A two-dimensional (2D) nanosheet of MoW₃Se₈ was studied in HSE06@PBE, where its calculated VBM–CBM gap equals 1.96 eV.
tetragonal Ge₅Si in I4̄m2, tetragonal was studied in LDA, where its calculated VBM–CBM gap equals 0.34 eV.